Relaxed structures from a DFT study of Au on Al's site in In3AlAs4 (P-43m)

They can include metastable forms and reference structures, such as a clean host or a free molecule. Learned potentials proposed many of the starting structures, and made any amorphous part.

A periodic cell (Al11As48AuIn36, charge +2, atomic moments summing to 1.2 μB), relaxed in r2SCAN+rVV10:
96
Lattice="5.9727 11.9455 5.9727 5.9727 5.9727 -11.9455 -5.9727 11.9455 -5.9727" pbc="T T T"
As 1.445 19.361 -16.468
In 2.985 11.964 -14.93
In -0.004 14.933 -14.916
In 2.999 17.921 -14.916
As 4.552 13.362 -13.364
As 1.431 16.486 -13.373
As 4.557 19.346 -13.358
As 4.546 25.328 -13.368
In 2.976 8.977 -11.941
Al 5.977 11.931 -11.938
Al -0.001 11.951 -11.934
In 2.994 14.924 -11.942
Al 0.007 17.908 -11.935
Al 5.974 17.904 -11.94
In 2.989 20.9 -11.941
Al 5.971 23.892 -11.942
Au 5.978 29.837 -11.932
As 4.549 10.501 -10.51
As 1.434 13.368 -10.515
As 7.397 13.372 -10.518
As -1.428 16.481 -10.504
As 4.54 16.487 -10.512
As 1.426 19.347 -10.518
As 7.39 19.356 -10.525
As 4.539 22.469 -10.514
As 7.394 25.329 -10.517
In 0.004 8.969 -8.952
In 2.986 11.939 -8.954
In -2.977 11.976 -8.962
In 8.957 11.958 -8.957
In 0.007 14.929 -8.952
In 5.964 14.922 -8.962
In 2.985 17.923 -8.963
In 8.938 17.914 -8.974
In 5.965 20.907 -8.959
In 2.978 23.887 -8.958
In 2.975 6.005 -8.945
In 5.98 8.972 -8.937
As 4.557 7.393 -7.395
As 1.437 10.508 -7.397
As 7.415 10.526 -7.389
As -1.425 13.365 -7.384
As 4.55 13.363 -7.401
As 1.437 16.485 -7.406
As 7.397 16.489 -7.404
As 4.545 19.346 -7.404
As 10.501 19.343 -7.41
As 1.418 22.453 -7.405
As 7.393 22.47 -7.409
As 4.523 25.308 -7.387
In 2.989 2.997 -5.962
Al 0.006 5.979 -5.968
In -2.975 8.959 -5.971
In 2.99 8.956 -5.963
Al 0.007 11.935 -5.961
Al 5.961 11.934 -5.966
In -2.968 14.944 -5.962
In 2.982 14.919 -5.977
In 8.934 14.921 -5.975
Al 0.002 17.906 -5.98
Al 5.962 17.912 -5.974
In 2.985 20.905 -5.983
As 1.435 19.336 -4.559
As 7.4 19.345 -4.555
As 1.428 7.395 -4.536
As -1.432 10.513 -4.537
As 4.536 10.512 -4.533
As 1.426 13.374 -4.544
As 7.382 13.364 -4.534
As -1.42 16.498 -4.526
As 4.536 16.482 -4.549
As 10.475 16.458 -4.522
As 4.536 22.453 -4.541
In 0.001 3.003 -2.991
In 2.988 5.967 -2.982
In 5.966 8.946 -2.987
In 0.001 8.951 -2.976
In 2.978 11.948 -2.984
In 0.002 14.927 -2.98
In 5.957 14.931 -2.984
In 2.982 17.915 -2.99
In -0.006 20.895 -3.006
As 1.443 22.43 -1.461
As 1.431 4.527 -1.42
As 4.541 7.39 -1.42
As 1.429 10.514 -1.428
As 4.538 13.371 -1.425
As 1.427 16.496 -1.429
As 7.398 16.477 -1.43
As 4.552 19.335 -1.443
In 2.981 8.95 -0.005
Al 5.967 11.939 -0.006
In 2.983 14.934 -0.004
As 4.537 10.516 1.43
As 7.385 13.37 1.434
As 4.533 16.495 1.426

A periodic cell (Al11As48AuIn36), relaxed in r2SCAN+rVV10:
96
Lattice="5.9727 11.9455 5.9727 5.9727 5.9727 -11.9455 -5.9727 11.9455 -5.9727" pbc="T T T"
In 2.956 17.913 -14.954
As 4.54 13.362 -13.375
As 1.414 16.473 -13.392
As 4.542 25.309 -13.374
In 2.978 14.923 -11.951
Al -0.002 17.906 -11.954
In 2.987 20.891 -11.941
As 4.545 10.51 -10.51
As 1.426 13.364 -10.517
As 7.401 13.361 -10.515
As -1.43 16.481 -10.521
As 4.544 16.474 -10.516
As 1.426 19.333 -10.519
As 4.544 22.454 -10.517
As 7.395 25.312 -10.517
In 2.985 11.942 -8.956
In -0.016 14.913 -8.96
In 5.983 14.923 -8.954
In 2.983 17.904 -8.963
In -0.001 20.894 -8.96
In 5.971 20.891 -8.963
In 2.978 23.875 -8.955
In 8.95 23.88 -8.961
In 5.994 8.97 -8.945
In 5.93 26.832 -8.943
As 4.55 7.392 -7.417
As 1.428 10.509 -7.401
As 7.409 10.528 -7.377
As -1.446 13.361 -7.398
As 4.547 13.367 -7.4
As 1.425 16.468 -7.412
As 7.421 16.478 -7.394
As 4.546 19.331 -7.408
As 1.42 22.451 -7.397
As 7.387 22.46 -7.404
As 4.525 25.282 -7.372
In 2.985 8.942 -5.981
Al -0.012 11.934 -5.975
Al 5.955 11.932 -5.96
In -2.973 14.95 -5.955
In 2.983 14.92 -5.975
Al 0.012 17.909 -5.992
Al 5.984 17.91 -5.979
In 2.992 20.899 -5.982
In 8.963 20.911 -5.988
Al 5.965 23.878 -5.957
In 8.948 14.888 -5.944
As -1.448 10.504 -4.553
As -4.534 13.428 -4.551
As 4.551 16.476 -4.557
As 1.446 19.32 -4.571
As 7.427 19.331 -4.555
As 1.424 7.395 -4.546
As 4.534 10.496 -4.544
As 7.375 13.343 -4.529
As 1.424 13.359 -4.546
As 10.505 16.422 -4.535
As -1.402 16.504 -4.541
As 4.55 22.44 -4.543
In 2.987 5.968 -2.989
In -0.009 8.95 -2.989
In 2.986 11.935 -2.988
In 0 14.919 -2.989
In 5.975 14.93 -2.981
In -2.983 17.905 -2.985
In 2.991 17.898 -3
In 8.981 17.883 -3.002
In 0.015 20.859 -3.004
In 5.986 20.893 -2.997
In 2.967 23.86 -2.976
As 4.557 19.328 -1.454
As 1.434 22.408 -1.46
As 1.434 4.543 -1.433
As 4.545 7.394 -1.429
As 1.43 10.504 -1.429
As -1.432 13.36 -1.431
As 4.544 13.363 -1.429
As 1.429 16.479 -1.434
As 7.401 16.489 -1.429
Al -0.001 5.961 0
In 2.988 8.947 0.006
Al -0.001 11.923 -0.001
Al 5.971 11.938 0.008
In 2.987 14.92 -0.006
In 8.944 14.925 0.003
Al 0 17.907 -0.003
Al 5.976 17.922 -0.009
In 2.98 20.874 -0.024
Au -0.001 23.874 -0.001
As 4.549 10.504 1.439
As 1.431 13.36 1.428
As 7.396 13.366 1.439
As 4.532 16.507 1.4
In 3.013 11.941 3.008
In 5.959 14.959 2.964
As 4.562 13.426 4.52

A periodic cell (Al11As48AuIn36, charge -2), relaxed in r2SCAN+rVV10:
96
Lattice="5.9727 11.9455 5.9727 5.9727 5.9727 -11.9455 -5.9727 11.9455 -5.9727" pbc="T T T"
As 1.427 16.487 -13.396
In 2.977 14.933 -11.963
Al -0.002 17.908 -11.963
In 2.992 20.912 -11.947
As 4.549 10.491 -10.52
As 1.435 13.367 -10.521
As -1.428 16.483 -10.52
As 4.551 16.474 -10.522
As 1.429 19.34 -10.525
As 4.55 22.471 -10.516
In 6.028 8.959 -8.954
In 2.996 11.925 -8.971
In -0.014 14.906 -8.961
In 2.998 17.914 -8.968
In 0.004 20.899 -8.956
In 5.982 20.907 -8.963
In 5.916 26.875 -8.96
In 5.992 14.932 -8.946
In 2.986 23.892 -8.948
As 4.547 7.393 -7.422
As 1.427 10.51 -7.403
As 7.401 10.548 -7.37
As -1.449 13.366 -7.399
As 4.544 13.364 -7.402
As 1.436 16.471 -7.421
As 7.43 16.482 -7.399
As 4.561 19.335 -7.405
As 1.43 22.455 -7.391
As 7.392 22.483 -7.411
As 4.539 25.299 -7.37
In 2.986 8.932 -5.987
Au -5.951 11.938 -5.957
Al -0.016 11.935 -5.977
In 2.991 14.925 -5.971
Al 0.028 17.913 -5.991
Al 6.003 17.908 -5.973
In 3.01 20.901 -5.972
In 8.967 20.895 -6.032
Al 5.98 23.881 -5.977
In 2.972 26.852 -5.957
Al 5.957 11.941 -5.946
In -2.98 14.931 -5.919
In 8.964 14.926 -5.911
As 1.45 19.325 -4.574
As 4.582 22.452 -4.561
As 1.425 7.394 -4.539
As -1.449 10.515 -4.548
As 4.526 10.499 -4.539
As -4.514 13.407 -4.514
As 1.422 13.368 -4.545
As 7.374 13.353 -4.524
As -1.397 16.521 -4.547
As 4.557 16.482 -4.546
As 10.496 16.46 -4.518
As 7.434 19.334 -4.55
In 2.976 5.953 -2.978
In -0.017 8.961 -2.997
In 2.979 11.942 -2.977
In -2.99 11.996 -2.992
In -0.001 14.94 -2.983
In 5.976 14.929 -2.965
In -2.967 17.928 -2.968
In 3 17.919 -2.989
In 8.964 17.852 -2.987
In 0.063 20.899 -2.986
In 5.991 20.88 -3.004
In 2.989 23.825 -2.986
As 1.459 22.431 -1.454
As 1.427 4.518 -1.426
As -1.428 7.391 -1.429
As 4.545 7.391 -1.431
As 1.425 10.502 -1.424
As -1.409 13.375 -1.41
As 4.542 13.363 -1.414
As 1.432 16.498 -1.426
As 7.388 16.479 -1.393
As 4.579 19.325 -1.436
As -1.42 19.371 -1.423
In 2.988 20.901 -0.06
Al 0.001 5.95 0
In 3.001 8.959 0.017
Al 0.004 11.943 0.002
Al 5.975 11.935 0.027
In 2.984 14.934 0.008
Al 0.005 17.939 0.003
Al 5.971 17.908 0.004
As 1.43 7.389 1.429
As 1.415 13.369 1.414
As 4.537 16.51 1.416
As 1.428 19.373 1.426
As 4.548 10.509 1.454
As 7.398 13.362 1.458
In 3.001 11.997 2.998
In 5.916 14.922 2.991
In 2.972 17.929 2.969
As 4.534 13.387 4.531

A periodic cell (Al11As48AuIn36, charge -1, atomic moments summing to 0.6 μB), relaxed in r2SCAN+rVV10 with forces of up to 0.11 eV/Å left:
96
Lattice="5.9727 11.9455 5.9727 5.9727 5.9727 -11.9455 -5.9727 11.9455 -5.9727" pbc="T T T"
As 1.433 19.399 -16.458
In 2.963 17.936 -14.939
As 4.537 13.363 -13.372
As 1.416 16.478 -13.384
As 4.546 19.344 -13.367
Al -0.005 17.912 -11.954
Al 5.968 11.931 -11.943
In 2.975 14.926 -11.95
In 2.987 20.905 -11.936
As 4.546 10.502 -10.509
As 1.427 13.362 -10.513
As 7.4 13.36 -10.513
As -1.43 16.481 -10.518
As 4.547 16.476 -10.518
As 1.427 19.336 -10.515
As 4.549 22.466 -10.513
As 7.394 25.331 -10.514
In 2.985 11.93 -8.957
In -0.024 14.902 -8.958
In 2.986 17.903 -8.961
In -0.002 20.897 -8.956
In 5.975 20.9 -8.962
In 8.945 23.889 -8.967
In 5.921 26.861 -8.95
In 6.002 8.974 -8.932
In 5.983 14.927 -8.95
In 2.981 23.886 -8.949
As 4.54 7.393 -7.411
As 1.421 10.508 -7.394
As 7.405 10.542 -7.365
As -1.458 13.358 -7.396
As 4.541 13.365 -7.4
As 1.424 16.462 -7.417
As 7.422 16.478 -7.394
As 4.549 19.334 -7.408
As 1.423 22.453 -7.393
As 7.397 22.463 -7.403
As 4.534 25.292 -7.372
Al -0.003 5.976 -5.974
In 2.981 8.938 -5.978
Au -5.939 11.938 -5.981
Al -0.019 11.938 -5.973
In 2.984 14.923 -5.971
Al 0.015 17.907 -5.995
Al 5.992 17.913 -5.977
In 3.001 20.902 -5.977
In 8.968 20.897 -5.994
Al 5.976 23.88 -5.97
Al 5.956 11.945 -5.949
In -2.986 14.936 -5.934
In 8.965 14.919 -5.926
As 4.556 16.479 -4.553
As 1.449 19.314 -4.58
As 4.571 22.446 -4.557
As 1.421 7.395 -4.536
As -1.455 10.511 -4.549
As 4.531 10.499 -4.542
As 1.423 13.362 -4.542
As 7.381 13.356 -4.526
As -1.405 16.508 -4.545
As 10.504 16.458 -4.523
As 7.428 19.329 -4.543
In 2.977 5.955 -2.982
In -0.019 8.957 -2.991
In 2.983 11.937 -2.981
In 0 14.932 -2.986
In 5.98 14.936 -2.973
In -2.976 17.916 -2.976
In 2.998 17.909 -2.997
In 8.974 17.863 -2.989
In 0.039 20.871 -3.009
In 5.986 20.888 -2.999
In 2.979 23.839 -2.989
As 1.442 22.415 -1.48
As 1.424 4.528 -1.424
As 4.54 7.39 -1.431
As 1.423 10.504 -1.425
As 4.542 13.368 -1.425
As 1.43 16.492 -1.43
As 7.391 16.487 -1.403
As 4.56 19.333 -1.442
As -1.427 19.356 -1.428
In 2.989 8.951 0.008
Al -0.001 11.938 0.001
Al 5.97 11.941 0.014
In 2.985 14.931 -0.002
In 8.944 14.917 0.01
Al 0.001 17.928 -0.002
In 2.975 20.894 -0.04
As 4.549 10.503 1.438
As 1.428 13.364 1.425
As 7.398 13.363 1.446
As 4.534 16.509 1.411
In 3.008 11.956 3
In 5.943 14.94 2.975
As 4.545 13.408 4.522

A periodic cell (Al11As48AuIn36, charge -2), relaxed in r2SCAN+rVV10:
96
Lattice="5.9727 11.9455 5.9727 5.9727 5.9727 -11.9455 -5.9727 11.9455 -5.9727" pbc="T T T"
As 1.432 16.491 -13.404
In 2.983 14.936 -11.967
Al 0.006 17.906 -11.961
In 2.998 20.91 -11.951
As 4.545 10.497 -10.517
As 1.434 13.372 -10.53
As -1.429 16.49 -10.519
As 4.552 16.477 -10.521
As 1.431 19.348 -10.529
As 4.546 22.47 -10.512
In 2.998 11.937 -8.972
In -0.011 14.907 -8.964
In 3.002 17.921 -8.97
In 0.004 20.899 -8.959
In 5.988 20.904 -8.964
In 5.918 26.876 -8.965
In 6.027 8.966 -8.949
In 5.994 14.932 -8.945
In 2.99 23.899 -8.948
As 4.555 7.395 -7.417
As 1.433 10.517 -7.408
As 7.408 10.554 -7.374
As -1.438 13.367 -7.398
As 4.553 13.364 -7.397
As 1.44 16.476 -7.431
As 7.434 16.485 -7.405
As 4.569 19.333 -7.406
As 1.435 22.454 -7.399
As 7.406 22.478 -7.417
As 4.555 25.295 -7.368
In 2.988 8.934 -5.99
Al -0.011 11.933 -5.973
In 2.993 14.927 -5.976
Al 0.034 17.909 -5.99
Al 6.003 17.902 -5.971
In 3.017 20.901 -5.976
In 8.982 20.883 -6.037
Al 5.99 23.869 -5.978
In 2.982 26.849 -5.96
Au -5.893 11.913 -5.917
Al 5.963 11.937 -5.944
In -2.97 14.938 -5.926
In 8.969 14.925 -5.918
As 1.452 19.332 -4.582
As 7.433 19.338 -4.555
As 4.589 22.449 -4.558
As 1.422 7.4 -4.546
As -1.453 10.519 -4.547
As 4.522 10.504 -4.539
As -4.503 13.428 -4.51
As 1.423 13.375 -4.549
As 7.374 13.36 -4.528
As -1.395 16.527 -4.544
As 4.554 16.48 -4.544
As 10.49 16.465 -4.519
In 2.978 5.964 -2.981
In -0.015 8.964 -2.996
In 2.981 11.949 -2.977
In -2.987 12.003 -2.991
In 0 14.937 -2.981
In 5.979 14.93 -2.962
In -2.965 17.935 -2.97
In 3.003 17.926 -2.99
In 8.966 17.861 -2.986
In 0.06 20.895 -2.988
In 5.994 20.876 -2.998
In 2.997 23.834 -2.992
As 1.468 22.432 -1.472
As 1.434 4.524 -1.435
As -1.417 7.392 -1.423
As 4.555 7.391 -1.428
As 1.431 10.505 -1.428
As -1.398 13.371 -1.404
As 4.548 13.361 -1.412
As 1.44 16.497 -1.435
As 7.399 16.478 -1.394
As 4.585 19.321 -1.427
As -1.411 19.365 -1.419
In 2.989 20.901 -0.061
Al 0.009 5.946 0.003
In 3.006 8.959 0.013
Al 0.014 11.94 0.008
Al 5.981 11.929 0.023
In 2.989 14.931 0.007
Al 0.01 17.924 0.004
Al 5.977 17.897 0.008
As 1.432 7.396 1.425
As 1.426 13.367 1.418
As 4.536 16.507 1.423
As 1.426 19.373 1.418
As 4.547 10.512 1.453
As 7.399 13.366 1.45
In 3.018 12.005 3.011
In 5.916 14.912 2.999
In 2.978 17.936 2.971
As 4.567 13.365 4.557

A periodic cell (Al5As24AuIn18, charge +2, net moment 2 μB), relaxed in HSE06:
48
Lattice="-5.9727 -5.9727 5.9727 -5.9727 5.9727 5.9727 -5.9727 0 -11.9455" pbc="T T T"
As -7.43 1.446 -7.401
In -8.939 -3.012 -5.996
Al -6.003 0 -5.977
In -8.951 3.029 -5.943
As -10.516 1.461 -4.554
As -4.575 1.452 -4.576
As -10.453 -4.607 -4.481
As -7.424 -1.439 -4.545
In -14.838 0.028 -3.068
In -3.075 -0.047 -3.068
In -11.954 -3.011 -2.981
In -8.962 0.012 -3
In -11.895 3.029 -2.988
In -5.967 2.983 -2.975
As -16.426 -1.361 -1.488
As -10.504 -1.436 -1.452
As -13.355 1.441 -1.455
As -4.577 -1.417 -1.436
As -7.404 1.424 -1.439
As -10.507 4.561 -1.406
In -8.963 -2.978 -0.003
Al -11.922 0.006 -0.012
Al -5.999 0.003 0.013
Au -0.005 -0.005 0.003
In -8.958 2.96 -0.003
As -13.342 -1.417 1.432
As -10.509 1.427 1.438
As -7.411 4.563 1.405
As -7.417 -1.441 1.45
As -1.504 -1.364 1.498
As -4.569 1.442 1.452
In -5.965 -3.013 2.976
In -8.956 0.01 2.997
In -11.951 2.983 2.971
In -6.019 3.028 2.979
In -14.843 -0.049 3.062
In -3.081 0.035 3.064
As -7.474 -4.606 4.487
As -10.498 -1.434 4.543
As -4.585 -1.48 4.581
As -13.349 1.455 4.57
As -7.401 1.462 4.551
In -8.962 3.031 5.935
In -8.982 -3.011 5.989
Al -11.919 0.003 5.971
Al -5.975 0.019 5.974
As -7.366 -1.478 7.364
As -10.489 1.444 7.403

A periodic cell (Al5As24AuIn18, charge +1, net moment 1 μB), relaxed in HSE06:
48
Lattice="-5.9727 -5.9727 5.9727 -5.9727 5.9727 5.9727 -5.9727 0 -11.9455" pbc="T T T"
As -7.437 1.455 -7.389
As -10.579 -1.477 -7.336
In -8.958 -3.038 -5.989
Al -11.943 0.045 -5.97
Al -6.004 0.01 -5.973
In -8.95 3.065 -5.963
Au -11.94 5.809 -5.975
As -13.305 -1.481 -4.608
As -7.438 -1.438 -4.556
As -10.52 1.502 -4.555
As -4.566 1.458 -4.564
As -10.476 -4.623 -4.504
In -14.79 0.019 -3.11
In -3.051 -0.03 -3.05
In -11.946 -3.034 -2.993
In -5.981 -2.972 -2.999
In -8.973 0.027 -3.011
In -11.929 3.068 -2.994
As -10.512 -1.432 -1.458
As -16.355 -1.314 -1.545
As -13.347 1.451 -1.466
As -4.573 -1.409 -1.439
As -7.403 1.429 -1.44
As -10.508 4.563 -1.4
In -8.96 -2.961 0.001
Al -11.926 0.018 -0.01
Al -5.99 0.011 0.018
In -8.955 2.971 0.001
As -13.341 -1.406 1.444
As -10.506 1.431 1.447
As -7.405 4.566 1.407
As -7.404 -1.438 1.467
As -4.57 1.451 1.463
As -1.56 -1.303 1.553
In -11.931 -2.97 3.004
In -5.962 -3.035 2.997
In -8.939 0.027 3.016
In -5.983 3.064 2.989
In -14.863 -0.032 3.056
In -3.122 0.034 3.114
As -7.443 -4.622 4.514
As -10.48 -1.431 4.562
As -13.352 1.46 4.568
As -7.391 1.503 4.56
In -8.958 -3.035 5.985
Al -11.912 0.016 5.979
In -8.955 3.069 5.967
As -10.471 1.453 7.4

A periodic cell (Al5As24AuIn18), relaxed in HSE06:
48
Lattice="-5.9727 -5.9727 5.9727 -5.9727 5.9727 5.9727 -5.9727 0 -11.9455" pbc="T T T"
As -7.468 1.453 -7.396
In -8.977 -3.082 -5.967
Al -6.029 0.002 -5.995
In -8.967 3.087 -5.974
As -13.307 -1.512 -4.608
As -7.447 -1.452 -4.566
As -10.531 1.5 -4.565
As -4.603 1.459 -4.601
As -10.428 -4.678 -4.447
In -14.791 -0.007 -3.097
In -3.09 -0.016 -3.103
In -11.923 -3.073 -2.999
In -5.986 -2.976 -3.001
In -8.986 0.022 -3.029
In -11.942 3.078 -2.999
As -10.519 -1.437 -1.468
As -4.575 -1.408 -1.454
As -13.337 1.443 -1.466
As -7.414 1.419 -1.452
As -10.504 4.555 -1.395
In -8.964 -2.96 -0.002
Al -11.924 0.006 -0.006
Al -5.999 0.001 0.008
In -8.96 2.959 -0.002
As -7.415 4.557 1.394
As -13.345 -1.407 1.454
As -7.404 -1.443 1.467
As -1.537 -1.296 1.538
As -10.505 1.421 1.452
As -4.588 1.445 1.458
In -5.992 -3.073 2.996
In -11.932 -2.975 3.001
In -8.933 0.023 3.026
In -5.976 3.077 2.99
In -14.829 -0.017 3.101
In -3.131 0.008 3.094
As -7.496 -4.675 4.448
As -4.611 -1.51 4.603
As -10.476 -1.444 4.565
As -13.32 1.463 4.6
As -7.386 1.5 4.563
In -8.946 -3.077 5.956
Al -11.894 0.008 5.994
Al -5.973 0.022 5.973
In -8.945 3.09 5.971
Au -5.974 5.93 5.969
As -10.446 1.453 7.397
As -10.412 -1.304 10.411

A periodic cell (Al5As24AuIn18, charge -1, net moment 1 μB), relaxed in HSE06:
48
Lattice="-5.9727 -5.9727 5.9727 -5.9727 5.9727 5.9727 -5.9727 0 -11.9455" pbc="T T T"
As -7.431 1.426 -7.417
Al -5.998 0.004 -6.003
In -8.956 3.029 -6.006
In -8.976 -3.036 -5.946
As -7.416 -1.424 -4.559
As -10.529 1.477 -4.559
As -4.584 1.454 -4.592
As -10.462 -4.597 -4.477
In -3.037 0.023 -3.053
In -11.913 -3.029 -2.994
In -5.981 -2.969 -2.987
In -14.857 -0.041 -3.038
In -8.981 0.021 -3.017
In -11.975 3.024 -2.986
As -10.527 -1.407 -1.437
As -4.545 -1.415 -1.446
As -13.368 1.423 -1.433
As -7.406 1.43 -1.45
As -10.508 4.543 -1.42
In -8.964 -2.951 -0.001
Al -11.947 0.01 0.015
Al -5.976 0.005 -0.014
In -8.959 2.975 -0.001
As -13.375 -1.415 1.444
As -7.397 -1.412 1.438
As -10.513 1.431 1.449
As -4.553 1.422 1.426
As -7.41 4.545 1.421
As -1.496 -1.386 1.498
In -11.939 -2.967 2.986
In -6.006 -3.031 2.992
In -8.939 0.022 3.016
In -3.064 -0.035 3.034
In -5.938 3.022 2.98
In -14.884 0.022 3.051
As -7.464 -4.595 4.479
As -4.591 -1.475 4.584
As -10.509 -1.417 4.559
As -13.341 1.456 4.591
As -7.387 1.477 4.556
In -8.948 -3.032 5.937
Al -11.926 0.01 6.003
Al -5.974 0.011 5.973
In -8.957 3.032 5.999
Au -5.972 5.942 5.967
As -7.356 -1.478 7.357
As -10.485 1.429 7.416
As -10.449 -1.392 10.448

A periodic cell (Al5As24AuIn18, charge -2), relaxed in HSE06 with forces of up to 0.10 eV/Å left:
48
Lattice="-5.9727 -5.9727 5.9727 -5.9727 5.9727 5.9727 -5.9727 0 -11.9455" pbc="T T T"
As -10.526 -1.427 -7.381
As -7.38 1.407 -7.436
As -10.496 4.514 -7.412
Al -11.94 0.006 -5.964
Al -5.946 0.018 -5.998
In -8.949 2.97 -6.037
Au -11.913 -5.948 -5.947
In -8.96 -2.966 -5.919
As -13.354 -1.43 -4.554
As -4.54 1.454 -4.561
As -10.474 -4.488 -4.49
As -7.367 -1.385 -4.54
As -10.517 1.456 -4.538
As -13.378 4.515 -4.522
In -11.901 -2.965 -2.977
In -5.966 -2.953 -2.961
In -14.928 -0.064 -2.963
In -8.965 0.022 -2.995
In -2.964 0.058 -2.983
In -12.013 2.971 -2.968
As -10.524 -1.371 -1.395
As -4.503 -1.423 -1.424
As -13.401 1.412 -1.385
As -7.392 1.449 -1.439
As -10.509 4.535 -1.444
In -8.955 -2.942 0.004
Al -11.964 0.022 0.048
Al -5.942 0.02 -0.027
In -8.955 2.999 0.003
As -13.403 -1.427 1.438
As -7.386 -1.375 1.41
As -4.505 1.415 1.399
As -10.515 1.454 1.455
As -7.398 4.531 1.455
In -11.942 -2.958 2.975
In -6.013 -2.97 2.994
In -2.978 -0.067 2.97
In -8.943 0.023 3.006
In -14.931 0.057 3
In -5.895 2.971 2.982
As -7.409 -4.51 4.522
As -10.538 -1.388 4.552
As -13.358 1.453 4.581
As -7.39 1.454 4.552
In -8.941 -2.973 5.92
Al -11.954 0.016 6.018
In -8.955 2.974 6.045
As -10.523 1.413 7.448

A periodic cell (Al5As24AuIn18, charge +4), relaxed in HSE06:
48
Lattice="-5.9727 -5.9727 5.9727 -5.9727 5.9727 5.9727 -5.9727 0 -11.9455" pbc="T T T"
As -7.415 1.424 -7.414
In -8.922 -2.985 -6.016
Al -6 -0.015 -5.972
In -8.953 2.969 -5.927
As -10.52 1.42 -4.551
As -4.571 1.438 -4.573
As -10.477 -4.601 -4.529
As -7.418 -1.439 -4.536
In -3.082 -0.072 -3.055
In -11.98 -2.996 -2.984
In -8.947 -0.004 -2.978
In -11.876 2.986 -2.983
In -5.981 2.963 -2.987
As -10.5 -1.451 -1.454
As -13.376 1.425 -1.454
As -16.471 -1.397 -1.442
As -4.587 -1.427 -1.426
As -7.402 1.425 -1.431
As -10.519 4.559 -1.418
In -8.97 -3.005 -0.013
Al -11.931 -0.012 -0.034
Al -6.011 -0.008 0.015
Au -0.019 -0.001 -0.004
In -8.968 2.953 -0.011
As -7.438 -1.451 1.432
As -13.351 -1.43 1.407
As -1.48 -1.413 1.448
As -10.53 1.422 1.414
As -4.564 1.427 1.439
As -7.415 4.561 1.405
In -5.96 -2.988 2.958
In -14.852 -0.079 3.037
In -8.983 -0.004 2.962
In -3.058 0.036 3.036
In -11.95 2.964 2.966
In -6.057 2.988 2.967
As -7.458 -4.594 4.509
As -10.521 -1.435 4.513
As -13.367 1.439 4.547
As -7.418 1.422 4.537
As -4.574 -1.476 4.56
In -8.98 2.978 5.912
In -9.017 -2.985 5.993
Al -11.938 -0.013 5.95
Al -5.984 -0.002 5.968
As -7.396 -1.474 7.372
As -10.527 1.423 7.401
In -8.909 0.037 8.891

A periodic cell (Al5As24AuIn18, charge +3, net moment 1 μB), relaxed in HSE06:
48
Lattice="-5.9727 -5.9727 5.9727 -5.9727 5.9727 5.9727 -5.9727 0 -11.9455" pbc="T T T"
As -10.552 -1.462 -7.365
As -7.414 1.45 -7.398
In -8.928 -2.991 -6.007
Al -11.944 0.024 -5.971
Al -5.996 0.006 -5.965
Au -11.945 5.921 -5.97
In -8.938 3.015 -5.932
As -13.335 -1.462 -4.579
As -10.514 1.466 -4.552
As -4.558 1.454 -4.56
As -10.471 -4.586 -4.518
As -7.422 -1.428 -4.537
In -14.829 0.043 -3.076
In -11.961 -3.001 -2.984
In -5.971 -2.98 -2.996
In -3.06 -0.052 -3.043
In -8.952 0.023 -2.985
In -11.887 3.028 -2.988
As -10.499 -1.43 -1.45
As -16.408 -1.347 -1.48
As -13.358 1.451 -1.457
As -4.576 -1.408 -1.421
As -7.394 1.437 -1.425
As -10.511 4.571 -1.405
In -8.96 -2.974 0
Al -11.925 0.016 -0.02
Al -5.993 0.013 0.029
In -8.957 2.971 0.002
As -13.339 -1.407 1.427
As -10.515 1.436 1.433
As -7.402 4.576 1.412
As -7.416 -1.437 1.457
As -1.514 -1.347 1.496
As -4.56 1.453 1.46
In -11.94 -2.983 2.998
In -5.946 -3.002 2.98
In -8.96 0.02 2.99
In -6.022 3.028 2.983
In -14.852 -0.057 3.051
In -3.08 0.053 3.079
As -7.444 -4.585 4.529
As -10.497 -1.425 4.539
As -13.358 1.46 4.56
As -7.398 1.467 4.553
In -8.965 3.02 5.936
In -8.988 -2.992 6.003
Al -11.919 0.009 5.966
As -10.495 1.445 7.406

A periodic cell (Al5As24AuIn18, net moment 2 μB), relaxed in HSE06:
48
Lattice="-5.9727 -5.9727 5.9727 -5.9727 5.9727 5.9727 -5.9727 0 -11.9455" pbc="T T T"
As -7.398 1.42 -7.412
In -8.948 -2.993 -5.986
Al -5.967 0.002 -5.98
In -8.936 2.996 -5.995
As -10.517 1.472 -4.551
As -10.495 -4.541 -4.54
As -7.41 -1.42 -4.55
As -4.543 1.443 -4.547
In -14.86 -0.008 -3.052
In -11.948 -2.999 -2.995
In -5.982 -2.976 -2.993
In -8.971 0.018 -3.002
In -3.003 -0.008 -2.993
In -11.959 3.018 -2.993
As -16.375 -1.413 -1.513
As -10.518 -1.422 -1.439
As -4.554 -1.431 -1.434
As -13.37 1.432 -1.443
As -7.403 1.432 -1.44
As -10.508 4.543 -1.431
In -8.962 -2.968 -0.002
Al -11.947 0.01 0.002
Al -5.976 0.004 -0.002
In -8.958 2.98 -0.002
As -13.367 -1.43 1.431
As -7.405 -1.428 1.442
As -10.514 1.434 1.438
As -4.552 1.43 1.435
As -7.411 4.545 1.433
As -1.54 -1.402 1.51
In -11.939 -2.975 2.99
In -5.97 -3.002 2.996
In -14.918 -0.011 2.991
In -8.95 0.017 3.001
In -3.06 -0.001 3.048
In -5.955 3.015 2.985
As -7.433 -4.539 4.546
As -10.516 -1.414 4.549
As -13.381 1.445 4.544
As -7.401 1.473 4.547
As -4.583 -1.445 4.583
In -8.977 -2.988 5.979
Al -11.956 0.008 5.981
Al -5.975 0.029 5.973
In -8.977 3.001 5.99
Au -5.968 5.826 5.963
As -7.364 -1.447 7.361
As -10.518 1.423 7.413
